CdGa4P4S in Cm | r²SCAN | mean electron mass 0.16 m_e